Calculated properties

* C at the Cu Σ3 (111)[1-10] symmetric tilt GB (fcc), areal solute density 1/0.66 nm⁻²: RPBE (remark: the same calculation in r2SCAN missed its lab check) segregation energy from interstitial solution in bulk copper to the energetically most favourable site (negative if bound) -0.03 eV